HISS run on (100) Mo2V7 surface in C2/m, 13.5 Å film finished: WF = 3.65 eV
PBEsol+D3(BJ) run on (10-10) BiKTe2 surface in R-3m, 6.5 Å film (remark: doubtful: the k-mesh, or the interpolation on it, may be too coarse) finished: WF = 3.47 eV
HSE06 hybrid DFT run on (100) YB surface in Cmcm, 7.0 Å film finished: WF = 3.82 eV
HSE06 hybrid DFT run on (001) YGe surface in I41/amd, 16.0 Å film finished: WF = 2.55 eV
vdW-DF3-opt1 run on (010) InRh2Y2 surface in Immm, 5.8 Å film finished: WF = 4.01 eV
HSE06 hybrid DFT run on (101) Pt2Rh4Sc2B surface in I4/mmm, 18.4 Å film finished: WF = 4.70 eV
HSE06 hybrid DFT run on Zr2ZnN in Cmcm, (001) surface, 4.4 Å film finished: WF = 3.21 eV
r2SCAN meta-GGA run on (110) Al4Fe5Si surface in P4/mmm, 6.0 Å film (remark: doubtful) finished: WF = 4.63 eV